DFT results

PBEsol predicts that Ti2CSb(11-20) (R-3m, no. 166) (6.4 Å thick film) has a density of states N(E) averaged over approximately E_F ± 0.2 eV of 0.672 states/eV per atom.

r2SCAN+SOC gives LaIrIn2(001) (Cmcm, no. 63) (12.2 Å thick film) a density of states N(E) averaged over approximately E_F ± 0.2 eV of 0.595 states/eV per atom.

PBEsol predicts that RuCu2Al6(10-11) (P-3m1, no. 164) (9.9 Å thick film) has a density of states N(E) averaged over approximately E_F ± 0.2 eV of 0.492 states/eV per atom.

r2SCAN+D3(BJ) predicts that a sheet of Zr3TaSe8 (R-3m, no. 166) (2-layer slab) has a density of states N(E) averaged over approximately E_F ± 0.2 eV of 0.358 states/eV per atom.

PBEsol gives the (100) surface of TaNb6Ru7 (C2/m) (9.2 Å film) a density of states N(E) averaged over approximately E_F ± 0.2 eV of 0.864 states/eV per atom.

PBEsol predicts that CaLaSe2 (I4_1/amd, no. 141) has a density of states N(E) averaged over approximately E_F ± 0.2 eV of 0.397 states/eV per atom, a Voigt–Reuss–Hill shear modulus of 36.02 GPa, a Young's modulus (Voigt–Reuss–Hill average) of 91.17 GPa, an elastic stiffness constant C11 of 160.1 GPa, an elastic stiffness constant C12 of 19.74 GPa and an elastic stiffness constant C13 of 16.80 GPa.

vdW-DF-C09 predicts that CaPtAl(10-10) (P-62m, no. 189) (17.8 Å thick film) (remark: doubtful) has a density of states N(E) averaged over approximately E_F ± 0.2 eV of 0.442 states/eV per atom.

LDA predicts that CrRuIrGa (F-43m) (remark: not the ground state) has a density of states N(E) averaged over approximately E_F ± 0.2 eV of 0.632 states/eV per atom, an average Fermi velocity of 1.357 10⁵ m/s, an electron spin polarization in an energy window around E_F of 93.78 % and a largest local magnetic moment (spin contribution) of 1.997 μ_B.

HISS gives CoPt2O6 (P-31m, no. 162) a density of states N(E) averaged over approximately E_F ± 0.2 eV of 0.191 states/eV per atom, an electron spin polarization in an energy window around E_F of -100 % and a largest local magnetic moment (spin contribution) of 2.901 μ_B.

HSE06 predicts that the (11-20) surface of LaPtPdIn (P-6m2) (4.6 Å film) has a density of states N(E) averaged over approximately E_F ± 0.2 eV of 0.378 states/eV per atom.

r2SCAN predicts that Fe5Pt2Pd2Ni (P4mm) has a density of states N(E) averaged over approximately E_F ± 0.2 eV of 0.653 states/eV per atom, an electron spin polarization in an energy window around E_F of -59.86 %, a Voigt–Reuss–Hill shear modulus of 74.77 GPa, a Young's modulus (Voigt–Reuss–Hill average) of 198.8 GPa, an elastic stiffness constant C11 of 342.8 GPa and an elastic stiffness constant C12 of 82.33 GPa.

PBEsol predicts that the (010) surface of Ca7Pd2Au2 (Imm2) (7.6 Å film) has a density of states N(E) averaged over approximately E_F ± 0.2 eV of 0.755 states/eV per atom.

HISS predicts that the (11-20) surface of Co3Ni2Ag (P-6m2) (6.4 Å film) (remark: doubtful: the cells may be in different spin or electronic states, so their differences needn't come from the stated change) has a density of states N(E) averaged over approximately E_F ± 0.2 eV of 0.179 states/eV per atom, an electron spin polarization in an energy window around E_F of 11.09 % and a largest local magnetic moment (spin contribution) of 2.155 μ_B.

LDA gives ZrNbMn2(110) (P4/mmm, no. 123) (6.5 Å thick film) a density of states N(E) averaged over approximately E_F ± 0.2 eV of 1.172 states/eV per atom, an electron spin polarization in an energy window around E_F of -42.38 % and a largest local magnetic moment (spin contribution) of 1.815 μ_B.

HSE06 gives TiCoSn(11-20) (P6_3/mmc, no. 194) (8.8 Å thick film) a density of states N(E) averaged over approximately E_F ± 0.2 eV of 0.589 states/eV per atom.

r2SCAN predicts that a (001) film of Nb2Co7 (about 12 Å thick, with Cu for the outermost Co) (remark: doubtful) has a density of states N(E) averaged over approximately E_F ± 0.2 eV of 0.919 states/eV per atom, an electron spin polarization in an energy window around E_F of -39.50 % and a largest local magnetic moment (spin contribution) of 1.681 μ_B.